{"compound": "a-InGaZnO4", "system": "Zn atom (bonded to 4 O at 1.91 to 2.03 Å), pristine, quenched model 3", "method": "HSE06 on r²SCAN geometries", "remark": "such values missed their lab check; a learned potential made the glass", "⁶⁷Zn NQCC (C_Q) [MHz]": 17.4}